Relaxed structures from a DFT study of a Si vacancy near the interface of HfO2/SiO2 on Si(110)

They can include metastable forms and reference structures, such as a clean host or a free molecule. Learned potentials proposed many of the starting structures, and made any amorphous part.

A periodic cell (H4Hf34O130Si121), relaxed in r2SCAN:
289
Lattice="10.8885 0 0 0 11.549 0 -0.6497 0.8591 35.8661" pbc="T T T"
O 10.859 0.147 0.044
Si 2.365 5.832 0.193
Si 6.679 7.903 0.218
Si 6.746 3.924 0.342
Si 8.02 5.95 0.25
Si 1.158 7.909 0.333
Si 2.582 9.827 0.338
Si 7.837 9.989 0.301
Si 6.454 0.333 0.49
Si 2.566 2.103 0.474
Si 1.071 3.897 0.513
Si 8.075 1.995 0.615
Si 1.306 0.162 1.008
Si 3.896 5.941 2.075
Si 5.32 7.841 2.161
Si 3.938 9.732 2.244
Si 9.192 9.858 2.244
Si 3.958 2.198 2.333
Si 5.357 4.075 2.251
Si 9.307 5.933 2.253
Si 10.681 7.958 2.271
Si 5.157 0.185 2.378
Si 10.649 3.922 2.423
Si 9.394 1.918 2.496
Si 1.174 0.217 3.639
Si 2.543 5.972 4.083
Si 6.591 7.844 4.14
Si 2.51 9.822 4.11
Si 6.586 0.173 4.236
Si 2.515 2.12 4.161
Si 6.632 4.072 4.209
Si 8.004 5.969 4.199
Si 1.161 7.897 4.175
Si 7.928 9.787 4.189
Si 7.93 2.102 4.27
Si 1.184 4.056 4.256
Si 10.733 0.186 5.783
Si 5.214 7.882 6.045
Si 5.223 0.182 6.128
Si 3.871 2.107 6.092
Si 9.357 2.092 6.131
Si 5.228 4.039 6.092
Si 3.863 5.964 6.064
Si 9.353 5.969 6.118
Si 10.712 7.889 6.112
Si 3.859 9.817 6.069
Si 9.351 9.821 6.063
Si 10.703 4.039 6.175
Si 1.173 11.73 7.8
Si 6.598 0.192 8.032
Si 2.53 2.107 8.013
Si 6.606 4.027 8.008
Si 2.538 5.952 8.04
Si 7.949 5.972 7.998
Si 1.194 7.895 8.029
Si 6.578 7.893 7.965
Si 2.539 9.82 8.015
Si 7.962 9.813 7.997
Si 7.983 2.106 8.061
Si 1.177 4.032 8.103
Si 10.676 11.721 9.721
Si 9.372 5.984 9.873
Si -0.176 7.907 9.935
Si 5.224 7.886 9.904
Si 9.322 9.815 9.92
Si 3.855 2.12 9.971
Si 9.375 2.105 9.974
Si 5.28 4.01 9.959
Si 10.692 4.061 10.035
Si 3.896 5.924 9.993
Si 3.874 9.824 9.987
Si 5.241 11.744 9.953
Si 6.676 7.874 11.741
Si 1.089 11.726 11.65
Si 2.339 2.159 11.809
Si 6.821 4.005 11.773
Si 8.056 5.985 11.774
Si 1.212 7.86 11.844
Si 6.634 11.763 11.839
Si 2.488 9.839 11.929
Si 8.009 9.822 11.897
Si 8.085 2.045 11.951
Si 2.526 5.937 11.958
Si 1.003 4.066 12.095
Si 5.339 4.079 13.504
Si 5.117 0.423 13.598
Si 3.792 2.327 13.576
Si 5.365 8.002 13.649
Si -0.152 11.713 13.633
Si 4.063 9.907 13.718
Si 4.05 5.997 13.78
Si 9.254 5.993 13.783
Si -0.102 7.782 13.76
Si 9.467 9.69 13.8
Si 9.205 1.894 14.084
Si 10.424 3.991 14.137
O 1.213 11.867 14.609
H 5.83 0.676 14.854
H 8.263 6.212 14.876
O 6.343 8.349 14.927
O 3.246 2.775 15.108
O 5.601 3.93 15.176
O 0.804 7.811 15.17
O 3.485 5.468 15.275
O 8.736 9.356 15.253
O 3.827 9.661 15.347
O 8.235 1.463 15.379
O 0.231 4.232 15.647
Si 4.078 4.018 15.827
Si 7.26 9.233 15.915
O 6.831 10.79 16.125
Si 1.243 11.555 16.186
O 0.407 10.177 16.346
Si 0.884 8.642 16.547
Si 7.615 0.586 16.62
Si 3.418 9.905 16.871
O 2.692 11.358 16.866
O 0.524 1.177 16.978
Si -0.132 4.504 17.19
O 2.372 8.693 17.187
O 7.181 8.477 17.329
O 4.029 3.911 17.421
O 9.402 5.39 17.361
O 6.542 1.434 17.521
O 8.797 11.662 17.631
O -0.099 8.056 17.66
O 10.426 3.171 18.04
O 1.064 5.262 17.985
O 4.498 9.92 18.08
Si 0.496 1.931 18.385
O 7.052 5.891 18.647
Si 8.643 5.761 18.718
O 1.948 2.324 19.008
Si 6.523 1.822 19.104
O 8.98 7.339 19.175
Hf 6.857 7.947 19.17
Si 10.476 8.022 19.225
O 7.31 3.19 19.343
Hf 3.658 3.724 19.346
Hf 9.131 11.154 19.491
O -0.085 1.008 19.624
Si 1.259 5.562 19.59
Si 4.219 9.497 19.644
O 4.781 7.924 19.674
O 5.015 2.07 19.752
O 2.846 5.588 19.829
O 7.715 9.644 19.851
O 7.275 0.636 19.966
O 0.6 7.009 19.963
O 10.38 9.459 19.968
O 9.002 4.999 20.104
O 2.727 9.807 20.134
O 0.586 4.395 20.481
O 5.027 4.789 20.514
Hf 7.004 4.563 20.743
O 5.226 10.166 20.717
O 6.71 6.729 21.021
Hf 1.62 1.479 21.08
O 3.005 2.97 21.144
Hf 4.503 6.653 21.427
O 9.04 11.312 21.537
Hf 6.915 10.776 21.585
O 3.188 12.042 21.784
Hf 10.113 4.684 21.936
Hf 4.602 2.116 21.986
O 3.098 7.978 22.031
O 0.73 11.209 22.004
O 6.405 3.071 22.074
O 9.564 7.453 22.096
Hf 2.504 10.01 22.148
Hf 10.002 9.444 22.227
O 8.092 5.041 22.556
O 7.79 9.213 22.552
O 5.683 12.023 22.641
O 9.472 2.886 22.687
O 3.418 5.591 22.816
Hf 7.748 7.145 22.82
O 1.04 2.161 22.853
O 0.541 5.566 23.009
O 0.957 8.798 22.958
O 5.616 7.422 23.111
Hf 10.155 0.886 23.255
Hf 1.797 7.001 23.473
O 3.776 2.895 23.737
Hf 7.605 2.938 23.763
O 3.82 10.046 23.759
O 8.271 1.011 23.945
O 9.769 10.479 23.898
O 6.001 4.717 24.452
Hf 4.032 4.837 24.545
Hf 4.9 8.515 24.631
Hf 5.023 11.7 24.603
O 6.331 10.142 24.653
O 6.078 1.909 24.82
Hf 1.93 2.288 24.769
O 8.354 6.822 24.781
O 3.343 7.154 24.854
O 0.215 1.126 25.038
O 3.178 0.781 25.294
O 2.094 4.274 25.289
O 0.683 6.825 25.393
Hf 8.319 10.562 25.461
O 7.991 3.558 25.656
Hf 7.178 5.486 26.017
O 5.876 7.106 26.014
O 9.828 9.312 26.097
Hf 9.822 7.411 26.167
O 8.886 12.058 26.544
O 4.528 9.265 26.613
O 3.903 5.428 26.656
O 5.342 11.831 26.67
Hf 6.499 2.367 26.771
Hf 1.759 5.679 26.821
O 1.62 2.047 26.918
O 7.408 9.792 27.095
Hf -0.08 12.072 27.099
O 4.444 2.568 27.221
O 8.604 6.165 27.347
Hf 3.291 0.805 27.445
O 6.253 4.31 27.4
O 1.768 10.845 27.409
Hf 4.461 7.356 27.469
O 0.161 4.673 27.598
O 2.451 7.557 27.634
Hf 5.76 10.204 27.934
O -0.115 7.437 28.032
Hf 1.134 9.064 28.311
Hf 4.428 4.197 28.431
O -0.405 1.767 28.533
O 2.485 4.558 28.488
O 6.897 1.751 28.58
O -0.436 10.516 28.598
Hf 1.067 3.051 28.741
Hf 9.78 5.672 28.998
O 4.912 6.079 29.038
O 5.347 8.518 28.958
O 4.343 11.454 29.043
O 2.657 1.829 29.3
O 8.072 11.332 29.68
O 8.286 4.591 29.764
Si 9.529 10.675 29.931
Si 7.352 1.197 30.015
O 1.769 9.01 30.121
O 0.222 4.355 30.16
O 4.72 3.308 30.319
O 9.204 9.186 30.357
Hf 4.138 1.152 30.631
O 9.753 6.749 30.662
Hf 5.359 7.23 30.652
O 8.382 2.177 30.767
O 6.059 0.932 30.941
O 7.23 7.527 31.033
Si 8.201 3.75 31.136
O -0.536 11.482 31.065
Si 8.787 7.902 31.216
O 4.025 8.434 31.417
Si 2.431 8.524 31.536
O 0.465 2.325 31.658
Si 0.085 3.911 31.731
Si 5.203 4.056 31.727
O 4.828 5.601 31.724
O 6.802 3.924 31.924
O 1.835 7.067 31.923
O 9.428 4.115 32.156
O 3.371 11.767 32.184
Si -0.149 0.935 32.26
O 1.151 4.672 32.676
O 2.034 9.533 32.729
O 4.406 3.094 32.798
O 8.977 8.335 32.763
Si 1.317 6.213 33.183
Si 2.359 11.04 33.218
O 0.967 11.846 33.216
O 9.519 1.238 33.255
O -0.159 6.641 33.648
Si 9.593 7.681 34.082
Si 4.316 3.014 34.429
O 2.28 6.415 34.492
Si 9.05 1.111 34.783
O 2.787 10.957 34.794
O 2.764 2.97 34.904
O 8.455 6.858 34.881
H 5.101 8.715 34.913
O 8.147 11.306 34.894
O 5.023 1.649 34.954
O 5.076 4.355 34.962
O -0.626 8.848 34.987
O 8.242 2.488 35.08
H -0.497 4.586 35.217

A periodic cell (H4Hf34O130Si121, charge +1, net moment 1 μB), relaxed in r2SCAN:
289
Lattice="10.8885 0 0 0 11.549 0 -0.6497 0.8591 35.8661" pbc="T T T"
Si 2.408 5.866 0.145
Si 8.02 5.904 0.237
Si 6.697 7.883 0.166
Si 1.131 7.891 0.307
Si 2.406 9.901 0.319
Si 7.923 9.932 0.293
Si 2.501 2.097 0.38
Si 6.782 3.861 0.395
Si 6.526 0.273 0.48
Si 1.097 3.959 0.458
Si 0.913 0.282 0.574
Si 8.176 1.926 0.667
Si 3.913 5.943 2.051
Si 5.281 7.887 2.1
Si 5.315 4.025 2.241
Si 9.294 5.878 2.245
Si 3.842 9.783 2.19
Si 5.16 0.171 2.336
O 0.191 0.674 2.344
Si 3.883 2.135 2.284
Si 10.699 7.809 2.27
Si 9.162 9.592 2.263
Si 10.727 3.991 2.402
Si 9.656 1.924 2.468
Si 1.088 0.309 3.943
Si 2.584 6 4.083
Si 6.552 7.831 4.103
Si 2.42 9.855 4.068
Si 6.609 0.142 4.195
Si 8.055 2.007 4.236
Si 2.519 2.167 4.185
Si 6.676 3.976 4.157
Si 7.965 5.939 4.171
Si 1.149 7.879 4.184
Si 7.924 9.742 4.212
Si 1.205 4.107 4.271
Si 10.658 0.189 5.947
Si 5.192 7.897 6.024
Si 3.826 9.841 6.031
Si 5.24 0.178 6.1
Si 3.891 2.102 6.102
Si 5.277 4.01 6.07
Si 3.9 5.943 6.053
Si 9.316 5.964 6.102
Si 10.7 7.871 6.12
Si 9.321 9.788 6.102
Si 9.335 2.117 6.188
Si 10.697 4.055 6.178
Si 1.183 11.726 7.872
Si 2.531 2.111 8.018
Si 6.594 4.033 8.023
Si 2.556 5.938 8.031
Si 7.93 5.979 7.997
Si 1.196 7.878 8.025
Si 6.548 7.899 7.962
Si 2.537 9.81 8.008
Si 7.94 9.801 8.028
Si 6.587 11.736 8.032
Si 7.956 2.115 8.096
Si 1.173 4.035 8.105
Si 10.663 11.718 9.761
Si 9.364 5.988 9.868
Si -0.172 7.9 9.937
Si 5.211 7.88 9.908
Si 9.318 9.805 9.937
Si 3.848 2.122 9.981
Si 9.368 2.106 9.992
Si 5.268 4.013 9.97
Si 10.685 4.063 10.038
Si 3.883 5.922 10.003
Si 3.866 9.818 9.987
Si 5.228 11.741 9.951
Si 6.67 7.87 11.741
Si 1.084 11.723 11.675
Si 2.328 2.16 11.814
Si 6.816 4.005 11.776
Si 8.052 5.984 11.774
Si 6.627 11.758 11.835
Si 1.205 7.857 11.852
Si 2.482 9.835 11.934
Si 8.003 9.816 11.911
Si 8.075 2.043 11.963
Si 2.516 5.934 11.967
Si 0.991 4.066 12.102
Si 5.333 4.08 13.506
Si 5.11 0.423 13.595
Si 3.786 2.328 13.578
Si 5.361 8 13.654
Si 4.062 9.905 13.725
Si -0.159 11.715 13.653
Si 4.045 5.997 13.787
Si 9.244 5.993 13.787
Si -0.109 7.779 13.77
Si 9.464 9.69 13.818
Si 9.195 1.893 14.099
Si 10.411 3.991 14.149
O 1.211 11.877 14.615
H 5.839 0.681 14.839
H 8.243 6.213 14.87
O 6.349 8.348 14.917
O 3.24 2.775 15.104
O 5.595 3.927 15.173
O 0.803 7.801 15.17
O 3.48 5.464 15.275
O 8.734 9.351 15.264
O 3.83 9.656 15.348
O 8.223 1.463 15.383
O 0.227 4.233 15.647
Si 4.073 4.015 15.834
Si 7.254 9.23 15.923
O 6.824 10.79 16.115
Si 1.244 11.552 16.193
O 0.413 10.17 16.329
Si 0.885 8.636 16.549
Si 7.607 0.58 16.629
Si 3.42 9.9 16.877
O 2.697 11.354 16.863
O 0.521 1.169 16.986
Si -0.134 4.505 17.195
O 2.374 8.687 17.183
O 7.168 8.472 17.33
O 4.026 3.905 17.422
O 9.4 5.389 17.359
O 6.534 1.428 17.524
O 8.793 11.653 17.628
O -0.103 8.058 17.659
O 10.425 3.168 18.037
O 1.063 5.263 17.983
O 4.498 9.916 18.082
Si 0.494 1.929 18.392
O 7.05 5.89 18.645
Si 8.64 5.76 18.718
O 1.947 2.321 19.011
Si 6.52 1.82 19.108
O 8.979 7.337 19.173
Hf 6.854 7.942 19.179
Si 10.473 8.021 19.226
O 7.307 3.188 19.34
Hf 3.656 3.723 19.355
Hf 9.129 11.153 19.495
O -0.089 1.008 19.628
Si 1.26 5.563 19.59
Si 4.218 9.495 19.648
O 4.779 7.922 19.676
O 5.012 2.067 19.756
O 2.846 5.588 19.828
O 7.714 9.642 19.85
O 7.274 0.634 19.967
O 0.602 7.01 19.96
O 10.379 9.459 19.967
O 9.001 4.996 20.103
O 2.726 9.805 20.135
O 0.586 4.395 20.48
O 5.027 4.786 20.518
Hf 7.005 4.559 20.745
O 5.226 10.163 20.72
O 6.71 6.727 21.021
Hf 1.62 1.475 21.084
O 3.004 2.968 21.148
Hf 4.504 6.651 21.431
O 9.04 11.31 21.538
Hf 6.915 10.773 21.587
O 3.189 12.04 21.786
Hf 10.115 4.681 21.937
Hf 4.604 2.111 21.987
O 3.1 7.976 22.036
O 0.73 11.207 22.006
O 6.408 3.066 22.075
O 9.565 7.451 22.093
Hf 10.004 9.441 22.227
Hf 2.505 10.008 22.152
O 8.095 5.039 22.557
O 7.79 9.21 22.551
O 5.686 12.02 22.645
O 9.473 2.881 22.687
O 3.419 5.589 22.818
Hf 7.751 7.144 22.82
O 1.041 2.157 22.857
O 0.541 5.565 23.011
O 0.957 8.796 22.96
O 5.617 7.418 23.112
Hf 10.156 0.883 23.256
Hf 1.798 6.999 23.475
O 3.779 2.889 23.739
Hf 7.608 2.936 23.763
O 3.823 10.045 23.762
O 9.766 10.475 23.898
O 8.273 1.007 23.952
O 6.006 4.717 24.449
Hf 4.037 4.832 24.543
Hf 4.9 8.512 24.63
Hf 5.029 11.698 24.606
O 6.335 10.139 24.656
O 6.081 1.909 24.825
Hf 1.934 2.283 24.769
O 8.359 6.833 24.782
O 3.342 7.151 24.861
O 0.216 1.12 25.041
O 3.184 0.776 25.299
O 2.097 4.27 25.288
O 0.683 6.828 25.398
Hf 8.322 10.565 25.459
O 7.997 3.558 25.656
Hf 7.183 5.488 26.011
O 5.878 7.103 26.015
O 9.846 9.331 26.105
Hf 9.824 7.427 26.168
O 4.531 9.261 26.616
O 8.877 12.061 26.554
O 3.907 5.423 26.656
O 5.354 11.825 26.677
Hf 6.514 2.367 26.771
Hf 1.764 5.678 26.813
O 1.626 2.041 26.918
O 7.416 9.774 27.092
Hf -0.084 12.065 27.096
O 4.451 2.559 27.222
O 8.609 6.17 27.344
Hf 3.298 0.799 27.443
O 6.256 4.312 27.394
O 1.767 10.843 27.414
Hf 4.463 7.352 27.468
O 0.165 4.672 27.592
O 2.453 7.555 27.644
Hf 5.771 10.195 27.931
O -0.116 7.446 28.037
Hf 1.143 9.066 28.312
Hf 4.432 4.191 28.422
O -0.399 1.76 28.535
O 2.49 4.552 28.481
O 6.896 1.779 28.598
O -0.442 10.507 28.602
Hf 1.074 3.046 28.727
Hf 9.789 5.674 28.98
O 4.908 6.072 29.042
O 5.346 8.512 28.963
O 4.351 11.449 29.049
O 2.662 1.825 29.303
O 8.055 11.33 29.665
O 8.308 4.575 29.753
Si 9.51 10.669 29.92
Si 7.351 1.2 30.019
O 0.24 4.364 30.15
O 1.779 9.049 30.132
O 4.721 3.301 30.322
O 9.183 9.191 30.377
Hf 4.142 1.147 30.625
Hf 5.352 7.222 30.647
O 9.759 6.745 30.658
O 8.394 2.162 30.786
O 6.062 0.935 30.953
O 7.226 7.5 31.022
Si 8.218 3.744 31.127
O 10.322 11.488 31.06
Si 8.778 7.886 31.204
O 4.035 8.438 31.431
Si 2.442 8.544 31.534
O 0.482 2.33 31.642
Si 0.1 3.92 31.712
Si 5.219 4.051 31.72
O 4.826 5.592 31.737
O 6.819 3.93 31.916
O 1.829 7.086 31.9
Si -0.153 0.95 32.227
O 9.445 4.114 32.151
O 3.373 11.786 32.212
O 1.166 4.673 32.67
O 4.447 3.075 32.806
O 8.952 8.298 32.765
O 2.059 9.533 32.759
Si 1.335 6.22 33.154
Si 2.347 11.055 33.218
O 0.945 11.843 33.199
O 9.557 1.27 33.279
O -0.133 6.641 33.655
Si 9.574 7.636 34.069
Si 4.375 2.952 34.425
O 2.319 6.429 34.456
Si 9.245 1.129 34.846
H 5.148 8.691 34.838
O 2.686 11.026 34.829
O 5.102 1.593 34.947
O 2.816 2.906 34.898
O 8.448 6.783 34.865
O 5.159 4.261 35
O 10.197 8.805 35.007
O 8.377 11.305 35.03
O 8.39 2.481 35.154
H -0.528 4.653 35.213

A periodic cell (H4Hf34O130Si121, charge +1, net moment 1 μB), relaxed in r2SCAN:
289
Lattice="10.8885 0 0 0 11.549 0 -0.6497 0.8591 35.8661" pbc="T T T"
Si 2.423 5.685 0.194
Si 8.091 5.893 0.292
Si 6.706 7.823 0.263
Si 7.915 9.876 0.315
Si 2.731 2.1 0.362
Si 1.145 7.69 0.363
Si 1.102 3.774 0.527
Si 6.983 3.797 0.466
Si 2.547 9.56 0.538
Si 6.583 0.248 0.568
Si 8.328 1.805 0.786
Si 3.952 5.853 2.094
Si 5.353 7.774 2.219
Si 9.26 9.643 2.25
Si 5.397 3.956 2.256
Si 9.362 5.818 2.289
Si 10.709 7.774 2.322
Si 3.991 9.691 2.332
Si 5.221 0.136 2.412
Si 3.936 2.085 2.366
Si 10.726 3.867 2.475
Si 9.771 1.725 2.689
Si 0.891 0.38 3.985
Si 2.611 5.972 4.119
Si 2.361 9.899 4.075
Si 2.494 2.125 4.225
Si 6.696 3.957 4.216
Si 8.024 5.889 4.22
Si 6.635 7.787 4.187
Si 1.186 7.87 4.21
Si 7.989 9.722 4.211
Si 6.656 0.112 4.268
Si 8.061 2.006 4.296
Si 1.23 4.09 4.313
Si 3.815 9.837 6.037
Si 5.249 0.154 6.141
Si 10.686 0.179 6.074
Si 3.895 2.077 6.127
Si 5.278 3.991 6.105
Si 3.919 5.933 6.091
Si 9.36 5.936 6.15
Si 5.206 7.888 6.054
Si 10.728 7.854 6.149
Si 9.351 9.774 6.136
Si 10.725 4.022 6.226
Si 9.341 2.097 6.255
Si 7.94 5.968 8.021
Si 6.555 7.891 7.997
Si 2.558 9.797 8.04
Si 1.205 11.714 7.962
Si 2.556 2.096 8.06
Si 7.957 2.108 8.145
Si 1.2 4.019 8.146
Si 6.599 4.024 8.057
Si 2.572 5.929 8.065
Si 1.216 7.868 8.056
Si 7.953 9.786 8.051
Si 6.598 11.721 8.071
Si 10.671 11.71 9.82
Si 9.374 5.981 9.893
Si 5.226 7.87 9.945
Si 3.871 2.115 10.018
Si 9.379 2.101 10.029
Si 5.281 4.01 10.006
Si 3.897 5.915 10.036
Si -0.163 7.894 9.96
Si 3.885 9.808 10.018
Si 9.328 9.796 9.964
Si 5.245 11.73 9.991
Si 10.697 4.056 10.065
Si 1.094 11.72 11.719
Si 2.337 2.157 11.84
Si 6.833 4.004 11.806
Si 8.068 5.981 11.802
Si 6.685 7.864 11.772
Si 1.216 7.853 11.873
Si 8.017 9.81 11.938
Si 6.646 11.754 11.873
Si 8.089 2.042 11.995
Si 2.524 5.931 11.991
Si 2.491 9.831 11.957
Si 1.002 4.064 12.126
Si 5.344 4.083 13.528
Si 5.117 0.425 13.62
Si 3.797 2.332 13.598
Si 5.367 8 13.674
Si 4.071 9.907 13.743
Si -0.146 11.715 13.687
Si 4.052 5.999 13.807
Si 9.261 5.995 13.813
Si -0.092 7.781 13.791
Si 9.48 9.689 13.84
Si 9.209 1.898 14.121
Si 10.428 3.993 14.165
O 1.228 11.871 14.645
H 5.819 0.691 14.879
H 8.259 6.213 14.895
O 6.355 8.345 14.94
O 3.251 2.776 15.126
O 5.606 3.932 15.196
O 0.831 7.81 15.186
O 3.487 5.468 15.296
O 8.747 9.347 15.285
O 8.222 1.477 15.398
O 3.832 9.668 15.367
O 0.25 4.238 15.661
Si 4.082 4.019 15.85
Si 7.264 9.234 15.933
O 6.831 10.792 16.119
Si 1.254 11.554 16.222
O 0.423 10.172 16.366
Si 7.603 0.588 16.633
Si 0.905 8.639 16.567
Si 3.432 9.91 16.896
O 2.704 11.362 16.899
O 0.52 1.175 17
Si -0.122 4.517 17.203
O 2.391 8.693 17.209
O 7.178 8.484 17.344
O 4.035 3.913 17.439
O 9.411 5.403 17.36
O 6.524 1.427 17.53
O 8.79 11.664 17.634
O -0.087 8.046 17.668
O 10.429 3.183 18.046
O 1.074 5.274 17.995
O 4.519 9.927 18.096
Si 0.493 1.942 18.4
O 7.055 5.896 18.649
Si 8.646 5.771 18.715
O 1.948 2.33 19.019
Si 6.515 1.823 19.112
O 8.982 7.347 19.176
Hf 6.856 7.952 19.183
Si 10.478 8.027 19.231
O 7.307 3.19 19.339
Hf 3.656 3.735 19.364
Hf 9.131 11.161 19.494
O -0.092 1.022 19.637
Si 1.266 5.576 19.601
O 4.779 7.924 19.675
Si 4.224 9.499 19.656
O 5.01 2.075 19.764
O 2.852 5.604 19.843
O 7.718 9.646 19.867
O 7.268 0.637 19.972
O 0.603 7.019 19.977
O 10.384 9.469 19.964
O 9.006 5.003 20.098
O 2.732 9.82 20.134
O 0.593 4.404 20.484
O 5.031 4.796 20.52
Hf 7.008 4.568 20.734
O 5.229 10.154 20.739
O 6.708 6.738 21.021
Hf 1.626 1.485 21.081
O 3.006 2.98 21.156
Hf 4.505 6.661 21.428
O 9.044 11.322 21.533
Hf 6.918 10.783 21.592
O 3.194 12.051 21.792
Hf 10.114 4.696 21.931
Hf 4.605 2.123 21.991
O 3.103 7.988 22.029
O 0.737 11.222 21.995
O 6.411 3.072 22.064
O 9.563 7.461 22.079
Hf 2.509 10.02 22.149
Hf 10.009 9.452 22.215
O 8.092 5.046 22.549
O 7.807 9.229 22.574
O 5.678 12.025 22.639
O 9.472 2.894 22.678
O 3.416 5.6 22.816
Hf 7.749 7.158 22.808
O 1.041 2.173 22.851
O 0.958 8.808 22.948
O 0.537 5.577 23.01
O 5.617 7.439 23.116
Hf 10.159 0.899 23.234
Hf 1.8 7.01 23.461
O 3.77 2.906 23.743
Hf 7.61 2.945 23.743
O 3.812 10.048 23.771
O 8.265 1.011 23.927
O 9.789 10.505 23.878
O 6 4.733 24.437
Hf 4.031 4.854 24.545
Hf 4.896 8.52 24.642
O 6.322 10.147 24.631
Hf 5.021 11.702 24.596
O 6.065 1.922 24.79
Hf 1.939 2.301 24.758
O 8.362 6.824 24.758
O 3.338 7.159 24.858
O 0.209 1.134 25.027
O 3.175 0.767 25.29
O 2.103 4.29 25.298
O 0.704 6.853 25.376
Hf 8.309 10.571 25.398
O 7.984 3.563 25.644
Hf 7.183 5.502 25.99
O 5.879 7.116 26.016
O 9.817 9.32 26.021
Hf 9.83 7.432 26.124
O 8.856 12.05 26.529
O 4.561 9.281 26.649
Hf 6.478 2.396 26.729
O 3.905 5.467 26.667
O 5.373 11.842 26.675
Hf 1.778 5.73 26.806
O 1.626 2.037 26.885
O 7.418 9.744 27.027
Hf -0.099 12.046 27.051
O 4.408 2.588 27.166
O 8.613 6.196 27.317
Hf 3.301 0.801 27.424
O 6.226 4.341 27.358
O 0.169 4.689 27.54
Hf 4.5 7.384 27.498
O 1.743 10.846 27.459
O 2.484 7.601 27.691
O -0.08 7.45 27.991
Hf 5.843 10.221 27.956
Hf 4.416 4.201 28.399
Hf 1.149 9.072 28.36
O -0.404 1.747 28.483
O 2.477 4.572 28.466
O 10.328 10.41 28.487
O 6.757 1.888 28.597
Hf 1.057 3.055 28.654
Hf 9.806 5.696 28.929
O 5.438 8.517 28.988
O 4.338 11.464 29.043
O 4.919 6.07 29.058
O 2.643 1.84 29.265
O 7.838 11.316 29.435
O 8.323 4.585 29.656
Si 9.291 10.606 29.72
Si 7.253 1.217 29.954
O 0.234 4.359 30.102
O 1.702 9.072 30.227
O 4.653 3.307 30.317
O 8.877 9.182 30.276
Hf 4.097 1.175 30.6
O 9.766 6.8 30.587
O 8.361 2.156 30.66
Hf 5.356 7.199 30.674
O 10.069 11.502 30.803
O 6.023 0.946 30.957
Si 8.206 3.744 31.017
O 7.215 7.374 31.188
Si 8.744 7.873 31.195
O 4.008 8.413 31.403
O 0.357 2.285 31.576
Si 2.427 8.529 31.59
Si 0.063 3.893 31.653
Si 5.212 4.051 31.693
O 4.774 5.579 31.749
O 6.816 3.963 31.789
Si -0.404 0.908 32.001
O 1.802 7.085 31.977
O 9.408 4.109 32.071
O 3.22 11.888 32.189
O 1.143 4.614 32.622
O 9.095 8.337 32.715
O 4.577 3.042 32.823
O 2.172 9.517 32.872
O 0.678 11.645 32.864
O 9.252 1.173 33.008
Si 2.155 11.108 33.096
Si 1.311 6.141 33.177
O -0.167 6.533 33.681
Si 9.611 7.628 34.048
Si 4.598 2.998 34.444
O 2.293 6.306 34.483
Si 9.046 1.004 34.583
O 8.43 6.867 34.847
O 2.251 11.368 34.792
O 3.07 3.212 34.937
O 5.529 4.226 34.949
O 8.208 11.197 34.891
O 5.152 1.583 35.031
H 5.125 8.609 34.958
O -0.578 8.756 34.995
O 8.365 2.349 35.168
H -0.484 4.494 35.244
O -0.395 0.911 35.312
Si 1.109 12.405 35.832
